Calculated properties

Task: estimate the HSE06+D3 result for Ba1 I6 S3 Sr5 (No. 8).
Answer: theoretical energy gap 3.93 eV

Q: What does DFT (r2SCAN) give for a neutral vacancy on the Co sublattice (next to 4 Co and 8 Ni) in Co1 Ni1 (No. 59) (24-atom cell, Ni-rich)?
A: The defect formation energy is 1.84 eV.

Q: What does PET-OMat-S (machine-learned potential) give for neutral H at an interstitial site in Cd1 Te3 Zn2 (No. 36) (36-atom cell, from the pure elements)?
A: The defect formation energy is 1.41 eV.

Q: What does HSE03 give for a (11-20) slab of Ni1 Pd2 Sc4 Zn1 (No. 166) (11.5 Å film)?
A: The theoretical energy gap is 0.00 eV.

Q: What does DFT (PBEsol) give for a neutral Ba vacancy in CsBa2Nb3O10 (P4/mmm) (32-atom cell, from the pure elements)?
A: The defect formation energy is 9.29 eV.

Q: What does rVV10 give for N substituting for S in 1T-NbS2 (P-3m1) (1 in 18)?
A: The density of states within about 0.4 eV of the Fermi energy is 0.486 states/eV per atom.

Task: estimate the hybrid DFT (HSE06) result for a (100) slab of Mg3 Mn1 O4 (No. 139) (4.3 Å film) (remark: not the ground state).
Answer: mean nearest-neighbour distance 2.087 Å, film thickness t from the outermost nuclear positions 2.261 Å and minimum nearest-neighbour distance 2.071 Å

Q: What does DFT (PBEsol) give for the (11-20) surface of MgCdS2 (R3m) (4.1 Å film)?
A: The theoretical energy gap is 2.68 eV.

Task: estimate the DFT (r2SCAN) result for neutral antisite P on the As sublattice (site 2 of 3) in As3 Nb5 P5 Ta3 (No. 8) (32-atom cell).
Answer: avg. 1NN radial relaxation around the defect (+ outward, − inward) -0.046 Å and max. displacement of host atoms 0.049 Å

Q: What does rev-vdW-DF2 give for a (100) slab of Ag2 F5 (No. 15) (13.5 Å film) (remark: doubtful: it includes the strain energy of another functional's geometry)?
A: The surface energy per unit area is 0.37 J m⁻².

Q: What does DFT (r2SCAN) give for neutral Ar at an interstitial site in Au2 Rh1 Y1 (No. 123) (32-atom cell)?
A: The density of states within about 0.4 eV of the Fermi energy is 0.363 states/eV per atom.

Q: What does hybrid DFT (HSE06) give for a (0001) slab of Zn3 Zr1 (No. 194) (10.8 Å film)?
A: The density of states within about 0.2 eV of the Fermi energy is 0.458 states/eV per atom.

Task: estimate the DFT (PBEsol) result for a (110) slab of Al2 Sc3 Zn4 (No. 12) (7.7 Å film).
Answer: density of states within about 0.2 eV of the Fermi energy 0.865 states/eV per atom

Q: What does hybrid DFT (HSE06) give for Ti6NO (P-31c)?
A: The density of states within about 0.4 eV of the Fermi energy is 0.347 states/eV per atom.

Q: What does r2SCAN+D3(BJ)-ATM give for the (010) surface of Rb2TiF5 (Immm) (12.6 Å film)?
A: The density of states within about 0.2 eV of the Fermi energy is 0.145 states/eV per atom, the degree of spin polarisation around E_F is 100 % and the maximum spin magnetic moment on a single atom is 0.857 μ_B.

Q: What does PET-OMat-S+D3(BJ) (machine-learned potential) give for neutral antisite Cu on the Bi sublattice in Ba1 Bi1 Cu1 Te3 (No. 2) (36-atom cell, from the pure elements)?
A: The defect formation energy is 1.34 eV.

Task: estimate the DFT (r2SCAN) result for Fe3 Ge1 Sn1 (No. 166) (remark: doubtful).
Answer: Hill shear modulus 50.42 GPa, polycrystalline Young's modulus (Hill) 129.9 GPa, second-order elastic constant C11 214.7 GPa, second-order elastic constant C12 81.29 GPa, second-order elastic constant C13 37.88 GPa and second-order elastic constant C33 185.8 GPa

Task: estimate the EAM (force field) result for Fe4 Ni1 Pd2 Pt2 (No. 12) (remark: doubtful: it relaxed to a cell whose proportions differ from the given one's by over 8%).
Answer: bulk elastic modulus 181 GPa

Q: What does optB88-vdW give for a Zn-on-Mg substitution in B2 Ge1 Mg2 Rh5 (No. 127) (12.5% Zn)?
A: The density of states within about 0.4 eV of the Fermi energy is 0.228 states/eV per atom.

Task: estimate the N12 result for a neutral vacancy on the Cu sublattice (9-fold site) in Cu1 La1 Mg1 (No. 189) (27-atom cell, from the pure elements) (remark: doubtful: it includes the strain energy of another functional's geometry).
Answer: defect formation energy 0.68 eV

Q: What does hybrid DFT (HSE06) give for Ba3 La3 O9 Y1 (No. 146)?
A: The cell volume per atom is 19.0 Å3/atom.

Task: estimate the BEEF-vdW result for Cu3Au-type NbIr₃.
Answer: density of states within about 0.4 eV of the Fermi energy 0.455 states/eV per atom

Task: estimate the DFT-LDA result for neutral N at an interstitial site in Ag7 Al1 (No. 2) (24-atom cell).
Answer: density of states within about 0.4 eV of the Fermi energy 0.272 states/eV per atom

Q: What does DFT (PBEsol) give for a (0001) slab of Co1 Fe4 Ga2 (No. 166) (11.6 Å film)?
A: The surface energy per unit area is 2.98 J m⁻².

Task: estimate the DFT (PBEsol) result for a (11-20) slab of Cs5 Cu1 Sb2 (No. 166) (6.3 Å film).
Answer: CBM depth below vacuum 1.31 eV

Q: What does HSE06+D3(BJ) give for a Cl-on-Se substitution (site 1 of 3) in S1 Se1 (No. 1) (1 in 12)?
A: The theoretical E_gap (HOMO-LUMO) is 1.283 eV, the net spin magnetic moment per cell is 1 μ_B and the maximum spin magnetic moment on a single atom is 0.409 μ_B.

Task: estimate the hybrid DFT (HSE06) result for Ge substituting for P in Zn2SnSiP4 (I-4) (1 in 16).
Answer: theoretical largest energy gap near the Fermi level 1.212 eV and theoretical E_gap (HOMO-LUMO) 0.000 eV

Task: estimate the DFT (PBEsol) result for a La-on-Ba substitution in Ba1 Bi1 Pt1 (No. 187) (1 in 8).
Answer: density of states within about 0.4 eV of the Fermi energy 0.587 states/eV per atom

Task: estimate the mBEEF result for Sn3GeTe4 (Amm2) (remark: doubtful: it includes the strain energy of another functional's geometry).
Answer: E_form -0.10 eV atom⁻¹

Q: What does DFT (r2SCAN) give for a Hf-on-Ti substitution in N4 Ta1 Ti4 (No. 87) (1 in 16) (remark: doubtful)?
A: The substitution energy is 0.39 eV.

Q: What does DFT (r2SCAN) give for a (111) slab of Ag3 Au1 In8 (No. 221) (3.8 Å film)?
A: The surface energy per unit area is 0.55 J m⁻².

Task: estimate the mBEEF result for Ge1 Hf1 Pt1 (No. 62) (remark: doubtful: it includes the strain energy of another functional's geometry).
Answer: E_form -1.02 eV atom⁻¹